Q: What does HSE06 give for tetragonal ZrMoN in P4/nmm, no. 129?
A: The calculated band gap Eg is 0.00 eV.

Task: estimate the r2SCAN result for orthorhombic Ir4Pb3Ge in Pmm2, no. 25.
Answer: calculated band gap Eg 0.00 eV